Simulation summary

r²SCAN predicts that La8Ga2Al (space group C2/m, #12) has an average net Bader charge per La atom of 0.62 e, an average net Bader charge per Ga atom of -1.70 e and an average net Bader charge per Al atom of -1.58 e.
r²SCAN gives Rb4Mo5O15(SeO3)2·2H2O (space group C2, #5) an effective mass of holes in the c direction of 9.2 m_0.
HSE06 predicts that ZrOTe (space group P4/nmm, #129) has a computed minimum direct band gap of 1.50 eV, a computed band gap with SOC of 1.02 eV and a computed minimum direct band gap with spin-orbit coupling of 1.22 eV.
r²SCAN gives FeNi9Zn2 (space group P4/mmm, #123) (remark: metallic, and in good metals electrons carry most of the heat) a Pugh's ratio B/G of 2.28, a longitudinal sound velocity v_L of 5.88 km/s, a shear sound velocity of 3.09 km/s, a Debye-averaged speed of sound of 3.46 km/s, a T_D of 464 K and a minimal lattice thermal conductivity (k_min) of 1.4 W m⁻¹ K⁻¹.
r²SCAN gives YScRh (space group Pnma, #62) a principal EFG component V_zz at the Rh site of -13.3 ×10²¹ V/m² and an asymmetry parameter of the electric field gradient at Rh of 0.33.
r²SCAN+rVV10 predicts that Tl3Bi3US8 (space group R-3m, #166) has a volume per atom of 28.3 Å^3/atom.
r²SCAN predicts that Sc2InB2 (space group Cmmm) has an ε″ (interband, 0.5 eV) of 34, an ε″ (interband, 0.75 eV) of 27, an ε″ (interband, 1 eV) of 18, an ε″ (interband, 1.25 eV) of 16, an ε″ (interband, 1.5 eV) of 16 and an ε″ (interband, 2 eV) of 14.
r²SCAN+rVV10 gives Cu2SnTe3 (space group Imm2) a Cu–Te nearest-neighbor distance of 2.55 Å and a Sn–Te nearest-neighbor distance of 2.78 Å.
r²SCAN+U shifted to the HSE06 gap gives Ca3Fe2(SeO3)6 (space group R-3c, #167) an optical absorption edge at 1 μm⁻¹ (direct transitions only) of 3.40 eV, a computed E_onset − E_g of 0.00 eV, an optical absorption edge at 10 μm⁻¹ (direct transitions only) of 4.28 eV, a linear absorption coefficient (direct transitions, 589 nm) of 0.00 per μm and a photovoltaic efficiency limit of a 0.5 μm film from direct optical transitions of 1.6 %.
r²SCAN gives Ti2AgAl3 (space group R-3m, #166) a ⟨μ_spin(Ti)⟩ including induced moments of 0.93 μ_B.
r²SCAN+rVV10 gives C10H12O4 (space group P21, #4) a convex hull distance ΔE_hull of 176 meV/atom, a cohesive energy per atom of 4.85 eV per atom and a mass density of 1.48 g cm⁻³.
r²SCAN predicts that Hf3NiPt2Al3 (space group P-62m) (remark: metallic, and in good metals electrons carry most of the heat) has a Pugh's ratio B/G of 1.96, a longitudinal sound velocity v_L of 4.93 km/s, a shear sound velocity of 2.72 km/s, a Debye-averaged speed of sound of 3.03 km/s, a T_D of 352 K and a minimal lattice thermal conductivity (k_min) of 0.88 W m⁻¹ K⁻¹.
GW (G0W0 from r²SCAN) gives K2NiF4-type K2FeF4 a computed minimum direct band gap of 4.74 eV, a computed band gap with SOC of 4.71 eV, a quasiparticle weight at the valence band maximum of 0.76 and a Z(CBM) of 0.87.
r²SCAN+rVV10 gives Sn2H3CPO3Cl2 (space group P-1, #2) a C44 of 10.5 GPa, a C55 of 17.4 GPa, a C66 of 11.4 GPa, a C14 of -1.6 GPa, a C15 of -3.2 GPa and a C16 of -0.7 GPa.
r²SCAN predicts that Ta5Ru6Ga (space group Immm, #71) has an ε″ (interband, 3 eV) of 25 and an ε″ (interband, 5 eV) of 16.
r²SCAN shifted to the HSE06 gap predicts that boric oxide-II has a refractive index at 589 nm for light polarized along a of 1.68, a refractive index along the b axis at 589 nm of 1.66 and a c-axis refractive index at 589 nm of 1.67. As measured, B2O3 (phase not stated) has a refractive index of 1.648 (at 589 nm, in the basal plane) and a refractive index of 1.615 (at 589 nm, along c).